With r2SCAN, we obtain for BaMoS4 (I41/a) (-1% uniaxial strain along [001]) a reciprocal of the direction-averaged inverse hole effective mass of 1.291 m_0, a strain energy E_s of 0.306 meV per atom and a stress along the uniaxial loading direction (positive for tension) of -0.301 GPa.
Calculations on Zn6S3SeTe2 (P3m1) (+1.6% equibiaxial strain in (0001), other strain components zero) with PBEsol yield a reciprocal of the direction-averaged inverse hole effective mass of 0.288 m_0, a strain energy E_s of 4.515 meV per atom and a mean in-plane normal stress in the tension-positive convention of 2.182 GPa.
With PBE, we obtain for WMo3Te8 (Imm2) (-1% uniaxial strain along [100]) (remark: doubtful) a reciprocal of the direction-averaged inverse hole effective mass of 0.654 m_0.
With PBE+D3(BJ), we obtain for MgAg2SiS4 (I-4) a reciprocal of the direction-averaged inverse hole effective mass of 1.123 m_0.
With mBJ, we obtain for NiHfO3 (R3c) (remark: doubtful) a reciprocal of the direction-averaged inverse hole effective mass of 4.978 m_0.
Calculations on antimony trisulfide (R-3m) with PBE+D3(BJ) (remark: doubtful: the gap is so narrow that the bands may be inverted) yield a reciprocal of the direction-averaged inverse hole effective mass of 0.277 m_0.
Calculations on Cs2SnCdI6 (P4/m) (ε_biax = -0.75% in the (100) plane) with PBEsol yield a reciprocal of the direction-averaged inverse hole effective mass of 0.289 m_0.
Calculations on a two-dimensional crystal of WMoTe4 with PBEsol yield a reciprocal of the direction-averaged inverse hole effective mass of 0.546 m_0.